Computed values

monoclinic Zn₂InSbO₆ (space group C2/c, monoclinic) | DFT-r2SCAN | b-axis electron effective mass 0.26 m_0 | [101̄]-direction electron mass 0.26 m_0 | electron mass 21° off the ab-plane normal 0.28 m_0